{"formula": "bare Ru(0001)", "case": "reaction [S]* + HfCp(NMe2)3 → NMe2* + [S]Hf(C5H5)(NMe2)2* (HfCp(NMe2)3 = (cyclopentadienyl)tris(dimethylamido)hafnium) at a full inhibitor layer of benzenethiol (bound by PhSH → C6H5* + S* + ½ H2; 1.9 per nm²), 1.57 nm² cell", "xc": "rev-vdW-DF2//r2SCAN+rVV10", "remark": "not checked against measurements", "reaction energy (from the separated reactants to the adsorbed products) [eV]": 0.15, "reaction energy (from the separated reactants to the separated products) [eV]": 4.03}